Calculated properties

Compound & Space group & Theory & Remark & Density of states within about 0.2 eV of the Fermi level [states/eV per atom] \\
\hline
trigonal Ge2ScGaSe5 & P3m1, #156 & rev-vdW-DF2 & doubtful & 0.103 \\